formula, symmetry, case, theory, remark, result
orthorhombic ordered Zn0.75Hg0.25S0.75Se0.25, "Amm2, no. 38", -, DFT-PBEsol, without LO-TO splitting, maximum zone-center phonon frequency (no LO-TO splitting) 323 cm^-1
CoRu2Cu, P4/mmm, -, r2SCAN-L, -, cell volume per atom 12.6 Å^3/atom
monoclinic Sb2SSeTe, "C2/m, no. 12", -1% biaxial strain in the (100) plane, rev-vdW-DF2, -, cell volume per atom 27.9 Å^3/atom
monoclinic LiAlSiGeO6, "P2, no. 3", +0.5% biaxial strain in the (010) plane, hybrid DFT (HSE06), -, unit-cell edge length a 5.333 Å; lattice constant b 5.573 Å; cell length c 5.371 Å; density 2.760 g/cm³; average nearest-neighbor distance ⟨d_NN⟩ 1.697 Å; minimum first-shell coordination distance d_min of Li 1.973 Å